Task: estimate the DFT (r2SCAN) result for BSb3N [P321].
Answer: average interband ε_2 from 800 to 2500 nm 47.6, average C_abs/V of a small sphere in water (λ = 700–1350 nm) 2.2 μm² per μm³ and average C_abs/V of a small sphere in water (λ = 400–700 nm) 7.9 μm² per μm³

Task: estimate the DFT (r2SCAN) result for Cu2DyP2 [P-3m1].
Answer: average interband ε_2 from 800 to 2500 nm 8.0, average C_abs/V of a small sphere in water (λ = 700–1350 nm) 14.3 μm² per μm³ and average C_abs/V of a small sphere in water (λ = 400–700 nm) 16.7 μm² per μm³

Task: estimate the DFT (r2SCAN) result for Sn4ZnPr2 [Pnma].
Answer: average interband ε_2 from 800 to 2500 nm 43.2, average C_abs/V of a small sphere in water (λ = 700–1350 nm) 4.3 μm² per μm³ and average C_abs/V of a small sphere in water (λ = 400–700 nm) 13.8 μm² per μm³

Task: estimate the r2SCAN+rVV10 result for Bi3Sr4Te [Im-3m].
Answer: average interband ε_2 from 800 to 2500 nm 5.8, average C_abs/V of a small sphere in water (λ = 700–1350 nm) 24.1 μm² per μm³ and average C_abs/V of a small sphere in water (λ = 400–700 nm) 20.0 μm² per μm³

Q: What does r2SCAN+rVV10 give for Bi9Te [Pmma]?
A: The average interband ε_2 from 800 to 2500 nm is 76.8, the average C_abs/V of a small sphere in water (λ = 700–1350 nm) is 1.7 μm² per μm³ and the average C_abs/V of a small sphere in water (λ = 400–700 nm) is 6.1 μm² per μm³.

Q: What does DFT (r2SCAN) give for Hf16N15 [Im-3m]?
A: The average interband ε_2 from 800 to 2500 nm is 53.7, the average C_abs/V of a small sphere in water (λ = 700–1350 nm) is 2.5 μm² per μm³ and the average C_abs/V of a small sphere in water (λ = 400–700 nm) is 33.7 μm² per μm³.

Task: estimate the DFT (r2SCAN) result for Ta3Ti5N9 [P1].
Answer: average interband ε_2 from 800 to 2500 nm 32.4, average C_abs/V of a small sphere in water (λ = 700–1350 nm) 3.4 μm² per μm³ and average C_abs/V of a small sphere in water (λ = 400–700 nm) 36.9 μm² per μm³

Q: What does DFT (r2SCAN) give for AgPdMg2 [Fm-3m]?
A: The average interband ε_2 from 800 to 2500 nm is 12.7, the average C_abs/V of a small sphere in water (λ = 700–1350 nm) is 0.8 μm² per μm³ and the average C_abs/V of a small sphere in water (λ = 400–700 nm) is 28.4 μm² per μm³.

Q: What does DFT (r2SCAN) give for Ca5Ni2In [I4/mcm]?
A: The average interband ε_2 from 800 to 2500 nm is 36.3, the average C_abs/V of a small sphere in water (λ = 700–1350 nm) is 6.1 μm² per μm³ and the average C_abs/V of a small sphere in water (λ = 400–700 nm) is 26.5 μm² per μm³.

Q: What does r2SCAN+D4 give for Sb2As4Te3 [P-3m1]?
A: The average interband ε_2 from 800 to 2500 nm is 123.6.

Task: estimate the DFT (r2SCAN) result for Bi5MgHo3 [P6_3/mcm].
Answer: average interband ε_2 from 800 to 2500 nm 31.6, average C_abs/V of a small sphere in water (λ = 700–1350 nm) 5.0 μm² per μm³ and average C_abs/V of a small sphere in water (λ = 400–700 nm) 12.2 μm² per μm³

Q: What does r2SCAN+rVV10 give for Al2Mg [P4/nmm]?
A: The average interband ε_2 from 800 to 2500 nm is 59.9, the average C_abs/V of a small sphere in water (λ = 700–1350 nm) is 1.2 μm² per μm³ and the average C_abs/V of a small sphere in water (λ = 400–700 nm) is 3.1 μm² per μm³.

Q: What does DFT (r2SCAN) give for δ-InNi?
A: The average interband ε_2 from 800 to 2500 nm is 2.8, the average C_abs/V of a small sphere in water (λ = 700–1350 nm) is 10.8 μm² per μm³ and the average C_abs/V of a small sphere in water (λ = 400–700 nm) is 18.4 μm² per μm³.

Task: estimate the r2SCAN+rVV10 result for Ni2Rh2Ir [C2/m].
Answer: average interband ε_2 from 800 to 2500 nm 95.3, average C_abs/V of a small sphere in water (λ = 700–1350 nm) 1.8 μm² per μm³ and average C_abs/V of a small sphere in water (λ = 400–700 nm) 7.6 μm² per μm³

Task: estimate the DFT (r2SCAN) result for rhombohedral perovskite CuLaO3.
Answer: average interband ε_2 from 800 to 2500 nm 10.8, average C_abs/V of a small sphere in water (λ = 700–1350 nm) 13.4 μm² per μm³ and average C_abs/V of a small sphere in water (λ = 400–700 nm) 45.6 μm² per μm³

Q: What does DFT (r2SCAN) give for PdCa4 [I4/mmm]?
A: The average interband ε_2 from 800 to 2500 nm is 30.3, the average C_abs/V of a small sphere in water (λ = 700–1350 nm) is 5.5 μm² per μm³ and the average C_abs/V of a small sphere in water (λ = 400–700 nm) is 65.2 μm² per μm³.